Calculated properties

r²SCAN+SOC predicts that rhombohedral magnesium scandium aluminum oxide MgScAlO4 (R3m) has a r2SCAN gap with the coupling of 5.07 eV.
r²SCAN+SOC predicts that ZnAl2Te2Se2 (C2) has a r2SCAN gap with the coupling of 1.83 eV.
r²SCAN+SOC predicts that cubic silver niobium selenide Ag3NbSe4 (P-43m) has a r2SCAN gap with the coupling of 1.56 eV.
r²SCAN+SOC gives orthorhombic cesium magnesium indium fluoride CsMgInF6 (Imma) a r2SCAN gap with the coupling of 5.56 eV.
r²SCAN+SOC predicts that Ba7H12At2 (P-6) has a r2SCAN gap with the coupling of 3.13 eV.
r²SCAN+SOC predicts that triclinic C9H13CuIN9S3 (P-1) has a r2SCAN gap with the coupling of 1.43 eV.
r²SCAN+SOC gives KMgPO4 (P21/c) a r2SCAN gap with the coupling of 5.38 eV.
r²SCAN+SOC gives orthorhombic cesium nickel telluride Cs2Ni3Te4 (Fmmm) a r2SCAN gap with the coupling of 0.55 eV.
r²SCAN+SOC gives Rb5AgAs2 (P63/mmc) a r2SCAN gap with the coupling of 0.46 eV.
r²SCAN+SOC gives K2CeHgS4 (P2/m) a r2SCAN gap with the coupling of 0.51 eV.
r²SCAN+SOC gives C20H12F6O4 (P-1) a r2SCAN gap with the coupling of 2.25 eV.
r²SCAN+SOC predicts that triclinic C30H36N2O2 (P-1) has a r2SCAN gap with the coupling of 2.61 eV.
r²SCAN+SOC gives Ba2SrBi2 (Cmc21) a r2SCAN gap with the coupling of 0.76 eV.
In experiments on MgSiO3 (enstatite, Pbca), the band gap is 8.8 eV (300 K, normal-incidence specular reflectance). r²SCAN+SOC predicts that akimotoite (MgSiO3) has a r2SCAN gap with the coupling of 7.10 eV.
r²SCAN+SOC predicts that rhombohedral lithium beryllium phosphide LiBe4P3 (R-3m) has a r2SCAN gap with the coupling of 1.08 eV.
r²SCAN+SOC gives monoclinic CaOBr2 (Cm) a r2SCAN gap with the coupling of 2.41 eV.
r²SCAN+SOC predicts that orthorhombic cesium lithium lanthanum oxide CsLiLa2O4 (Cmcm) has a r2SCAN gap with the coupling of 3.63 eV.
r²SCAN+SOC predicts that LiCaYBr6 (P-31c) has a r2SCAN gap with the coupling of 4.35 eV.
r²SCAN+SOC gives rhombohedral silver platinum fluoride Ag2PtF6 (R-3) a r2SCAN gap with the coupling of 2.57 eV.
r²SCAN+SOC gives monoclinic C6H6Br3N (P21/m) a r2SCAN gap with the coupling of 3.79 eV.
r²SCAN+SOC predicts that monoclinic TiPaO4Cl (C2/m) has a r2SCAN gap with the coupling of 2.79 eV.
r²SCAN+SOC gives orthorhombic C7H8ClNOZn (P212121) a r2SCAN gap with the coupling of 3.60 eV.
r²SCAN+SOC predicts that triclinic C14H11N5 (P-1) has a r2SCAN gap with the coupling of 3.03 eV.
r²SCAN+SOC predicts that Cs2Ge4O7 (P-3m1) has a r2SCAN gap with the coupling of 3.74 eV.
r²SCAN+SOC predicts that rhombohedral magnesium indium protactinium oxide Mg2InPaO6 (R3) has a r2SCAN gap with the coupling of 3.41 eV.
r²SCAN+SOC gives triclinic CdICl2 (P-1) a r2SCAN gap with the coupling of 0.75 eV.
r²SCAN+SOC predicts that orthorhombic francium palladium telluride Fr2PdTe2 (Immm) has a r2SCAN gap with the coupling of 0.86 eV.
r²SCAN+SOC predicts that hexagonal strontium copper silver phosphide Sr2CuAgP2 (P-6m2) has a r2SCAN gap with the coupling of 0.23 eV.
r²SCAN+SOC gives monoclinic RhAsP (P21) a r2SCAN gap with the coupling of 0.53 eV.
r²SCAN+SOC predicts that Cs2CdP2O7 (Pnma) has a r2SCAN gap with the coupling of 4.18 eV.
r²SCAN+SOC gives monoclinic sodium bismuth indium sulfide Na2BiInS4 (P2/m) a r2SCAN gap with the coupling of 1.51 eV.
r²SCAN+SOC gives monoclinic potassium copper niobium sulfide K3Cu3Nb2S8 (C2/c) a r2SCAN gap with the coupling of 2.07 eV.